Task: estimate the LDA result for Sn in Si(001) under +1% strain exposed to I at Δμ_I = 0 eV.
Answer: chemical potential Δμ at clearing -1.21 eV, average of the surface stress -0.0840 N/m and distance to the nearest phase transition 1.2 eV